crystal, space group, system, method, remark, CBM depth below vacuum [eV], experiment
Nb₂S₅(100) slab, No. 5, slab thickness = 7.8 Å, r²SCAN, -, 5.36, -
Ga₆Se₃Te₂S, -, two-dimensional crystal, WC, doubtful, 3.63, -
cubic BAs(110) slab, -, slab thickness = 16.9 Å, GGA-PBEsol, -, 4.87, -
InSbSeTe₂, No. 160, "two-dimensional crystal, 1-layer", r²SCAN+D3(BJ), -, 4.90, -
CaF2, -, "(010) film, about 7 Å thick, with Cl for the outermost F", GGA-PBEsol, -, 2.02, -
ordered Mg₀.₅Zn₀.₅Se(112̄0) slab, No. 160, slab thickness = 12.2 Å, GGA-PBEsol, -, 3.85, -
ordered Hf₀.₅Ti₀.₅O₂(110) slab, No. 109, slab thickness = 4.7 Å, PW91, -, 4.13, -
LiAgF₄(001) slab, No. 14, slab thickness = 4.0 Å, GGA-PBEsol, -, 6.51, -
wurtzite-derived MgGeN₂(100) slab, -, slab thickness = 13.7 Å, GGA-PBEsol, -, 3.46, -
LaTaO4, P2/c, "(010) surface, 5.7 Å film", r²SCAN, -, 2.20, -
Cd₂ZnSeTe₂(112̄0) slab, No. 156, slab thickness = 6.6 Å, GGA-PBEsol, -, 3.85, -
BN, No. 187, "two-dimensional crystal, thickness of 2 layers", HSE06@PBE, doubtful, 0.97, "BN (cubic, F-43m): electron affinity = -0.3 eV"
hexagonal CsMgCl₃(112̄0) slab, -, slab thickness = 7.4 Å, AM05, -, 1.20, -
PbBrI, No. 156, "two-dimensional crystal, thickness of 3 layers", HSE06@PBE, doubtful, 3.60, -
Bi₂AsSbSe₃Te₃, -, two-dimensional crystal, GGA-PBEsol, doubtful, 4.77, -
LuF₃(101̄0) slab, No. 164, slab thickness = 16.5 Å, PW91, -, 1.95, -
galena (PbS), Fm-3m, "(001) surface, 8.9 Å film", LAK, -, 3.16, PbS (Fm-3m): electron affinity = 4.6 eV (300 K)
InGa2As3, Imm2, "(010) surface, 12.5 Å film", WC, -, 4.16, -
Ruddlesden–Popper KLaTiO₄(100) slab, -, slab thickness = 3.8 Å, r²SCAN, -, 1.48, -
SiGe, Pmma, "(100) surface, 7.9 Å film, hydrogen-capped", revPBE, -, 3.23, -
cubic SnO₂(001) slab, No. 205, slab thickness = 5.1 Å, GGA-PBEsol, -, 6.19, SnO2 (P42/mnm): electron affinity = 4.9 eV
MgTiO3, -, "(0001) film, about 9 Å thick, with Ge for the outermost Mg", HSE03, -, 3.37, -
Ag2GeO3, Pmmn, "(100) surface, 6.1 Å film", r²SCAN, -, 5.05, -
Na₂LiCo₃O₆(100) slab, No. 12, slab thickness = 6.3 Å, GGA-PBE, -, 2.73, -
InN(110) slab, No. 216, slab thickness = 5.3 Å, GGA-PBEsol, -, 4.60, InN (P63mc): electron affinity = 5.8 eV (approximate)
ZrGeO₄(001) slab, No. 88, slab thickness = 8.0 Å, PBE0@PBE, -, 2.93, -
LiC(010) slab, No. 71, slab thickness = 12.0 Å, HSE, -, 3.15, -
SnSSe, No. 12, "two-dimensional crystal, thickness of 2 layers", TPSS, -, 5.27, -
wurtzite CuCl(112̄0) slab, -, slab thickness = 7.4 Å, LDA, -, 4.12, -
BiSbSe₃, No. 160, "two-dimensional crystal, thickness of 3 layers", HSE, doubtful, 5.09, -
NaAsF₆, -, "thin film exposing the (001) face, film thickness ~8 Å, plane indexed on the ordered lattice, Cl replacing the outermost F atoms", HSE, -, 3.91, -
LuCuS₂(112̄0) slab, No. 156, slab thickness = 5.7 Å, GGA-PBE, -, 3.24, -